SnGeSeTe (P2₁/m) by AK13 (remark: doubtful) -> mean electronic relative permittivity 14.23, long-wavelength refractive index (mean over directions) 3.773
ordered Cd₀.₅Zn₀.₅S (P4̄m2) by rVV10+U -> volume 22.9 Å³/atom